Simulation summary

Within RPA, on RPBE's structures, Tm2PdAs (001) (space group No. 11) (sites: 2) is found to have an adsorption energy of CO in the random phase approximation of -1.64 eV. TbThNi2 (001) (space group No. 38) was studied in RPA, on RPBE's structures, where its adsorption energy of CO in the random phase approximation equals -1.85 eV. Within RPA, on RPBE's structures, Rh3Cu2Sb (11-20) (space group No. 164) is found to have an adsorption energy of CO in the random phase approximation of -1.60 eV. antiperovskite Sc3InB (100) (sites: 2) was studied in RPA, on RPBE's structures, where its adsorption energy of CO in the random phase approximation equals -1.82 eV. Within RPA, on RPBE's structures, Hf4CuSi4 (001) (space group No. 12) is found to have an adsorption energy of CO in the random phase approximation of -1.23 eV. TmNb2B6 (11-21) (space group No. 191) was studied in RPA, on RPBE's structures, where its adsorption energy of CO in the random phase approximation equals -1.09 eV. β-strontium disilicide (112) (space group No. 141) was studied in RPA, on RPBE's structures, where its adsorption energy of CO in the random phase approximation equals -0.24 eV. Within RPA, on RPBE's structures, ZrPd6Zn (101) (space group No. 123) (sites: 2) is found to have an adsorption energy of CO in the random phase approximation of -1.45 eV. The (0001) surface of Ba3Rh7B2 (space group R-3m) was studied in RPA, on RPBE's structures, where its adsorption energy of CO in the random phase approximation equals -2.29 eV. Within RPA, on RPBE's structures, Sr2RhZn (0001) (space group No. 160) is found to have an adsorption energy of CO in the random phase approximation of -0.31 eV. BiScTe3 (11-20) (space group No. 160) (sites: 1) was studied in the study of adsorption in the RPA (on RPBE's orbitals and r²SCAN+rVV10's structures), where its adsorption energy of CO in the random phase approximation equals -0.52 eV. SrPd2Si2 (112) (space group No. 139) was studied in RPA, on RPBE's structures, where its adsorption energy of CO in the random phase approximation equals -0.26 eV.